Simulation summary

gas-phase ligand exchange YCp3 + AlH3 → YHCp2 + AlH2Cp
functional: ωB97X-D3(BJ)
d(Y–H) of the new bond in the first product: 2.01 angstrom
Mayer bond order between the newly bonded Y and H atoms in the first product: 0.95
Hirshfeld partial charge on the Y atom of the first product: 0.54 e
Al–C internuclear separation for the new bond in the second-listed product: 2.23 angstrom
MBO of the newly formed Al–C bond in product 2: 1.88
Al Hirshfeld charge (product 2): 0.40 e